{"formula": "Co2IrNb", "sg": "P4/mmm, tetragonal", "case": "under biaxial strain of -0.8% in the (110) plane", "xc": "DFT-PBEsol", "softest optical mode frequency at q = 0 (negative if unstable) [cm^-1]": 155.2, "electron-phonon coupling strength λ": 0.245, "electronic mean free path ℓ at room temperature [nm]": 9.823}
{"formula": "SnCdLi2Te2Se2", "sg": "Fmm2, orthorhombic", "xc": "TASK", "electron effective mass m* [m₀]": 0.33}
{"formula": "pyrochlore V2Lu2O7", "sg": "Fd-3m, cubic", "case": "-2.4% [110] uniaxial strain", "xc": "DFT (r2SCAN)", "mean atomic volume [Å³/atom]": 10.9}
{"formula": "AlScBi2O6", "sg": "R3, rhombohedral", "xc": "DFT (LDA)", "mean atomic volume [Å³/atom]": 12.0}
{"formula": "TaSnTiSe6", "sg": "P3m1, trigonal", "case": "under biaxial strain of -1% in the (10-10) plane", "xc": "r2SCAN+D3(BJ)", "softest optical mode frequency at q = 0 (negative if unstable) [cm^-1]": 20.90}
{"formula": "ZrSc2S4", "sg": "Cmmm, orthorhombic", "xc": "rVV10", "formation energy per atom [eV per atom]": -1.96}
{"formula": "AuBO2", "sg": "Fmmm", "xc": "hybrid DFT (HSE06)", "softest optical mode frequency at q = 0 (negative if unstable) [cm^-1]": 86.49}
{"formula": "ZnAgCu", "sg": "I4mm", "xc": "DFT (LDA)", "electronic DOS in a window of about ±0.2 eV centered on the Fermi energy [states/eV per atom]": 0.281, "Fermi-surface average of vF [10⁵ m/s]": 11.14}
{"formula": "L12 Pd3Cr", "sg": "Pm-3m, cubic", "case": "+4.5% shear deformation between [110] and [001]", "xc": "DFT-PBEsol", "remark": "not the ground state", "softest optical mode frequency at q = 0 (negative if unstable) [cm^-1]": 140.2}
{"formula": "PtPdK4S4", "sg": "Cm, monoclinic", "xc": "DFT (r2SCAN)", "formation energy per atom [eV per atom]": -1.10}
{"formula": "NbTaAsP", "sg": "Imm2, orthorhombic", "xc": "PET-OMat-S (machine-learned potential)", "formation energy per atom [eV per atom]": -0.77}
{"formula": "Mg3BN3", "sg": "P63/mmc", "case": "-0.8% biaxial strain in the (10-10) plane", "xc": "hybrid DFT (HSE06)", "calculated electronic band gap [eV]": 2.50}
{"formula": "Ta3Au", "sg": "P4/mmm", "xc": "hybrid DFT (HSE06)", "electronic DOS in a window of about ±0.2 eV centered on the Fermi energy [states/eV per atom]": 0.749, "Fermi-surface average of vF [10⁵ m/s]": 4.201}
{"formula": "Al2B2AsP3", "sg": "Pm, monoclinic", "xc": "DFT-PBEsol", "bulk elastic modulus [GPa]": 107}
{"formula": "Co2Cr", "sg": "P6_3/mmc, hexagonal", "xc": "DFT-PBEsol", "mean atomic volume [Å³/atom]": 10.3}
{"formula": "InAgSr", "sg": "Imm2, orthorhombic", "xc": "PET-OMAD-S (machine-learned potential)", "remark": "without LO-TO splitting", "highest phonon wavenumber at q = 0 (without LO–TO splitting) [cm^-1]": 140}